First-principles data

When Sc2Zn (I4/mmm) is calculated with DFT-HSE06, the calculated E$_{g}$ is 0.00 eV.
When Fe$_{3}$CoPtNi (No. 38) is calculated with PBEsol+DMFT, the maximum dynamically screened moment of a d shell in the paramagnetic state is 2.189 μ_B and the largest unscreened (instantaneous) d-shell local moment is 2.568 μ_B.
When a sheet of NaCN4H3O (Pmma) (2 layers) is calculated with DFT-r2SCAN, the ionisation energy is 6.98 eV.
When Mg$_{2}$FeGa$_{3}$ (No. 63) is calculated with PET-OMat-S (machine-learned potential), the V/N is 16.2 A^3/atom.